With r2SCAN, we obtain for intermetallic Ta₅Mn₄Co (P4/mmm) a magnetic moment of 0.00 Bohr magnetons per atom.

With r²SCAN+U, we obtain for the cesium barium plutonium oxide Cs₂BaPu₂O₇ (I4/mmm) a maximum integrated spin magnetization within an atomic sphere of 2.66 Bohr magnetons and a relative energy of the lowest-lying non-altermagnetic spin structure (lowest altermagnet taken as zero) of -4.7 meV per magnetic atom.

Calculations on intermetallic Pd₂CuAg (P4/mmm) with r2SCAN (remark: metallic, and in good metals electrons carry most of the heat) yield a bulk/shear modulus ratio of 3.86, a longitudinal wave velocity of 4.35 km s⁻¹, a speed of sound (transverse waves) of 1.91 km s⁻¹, a mean sound velocity v_m of 2.15 km s⁻¹, a θ_D of 262 K and a minimum lattice thermal conductivity of 0.76 W/m-K.

With r2SCAN, we obtain for gadolinium oxycarbodiimide (P6₃/mmc) a calculated band gap of 4.10 eV.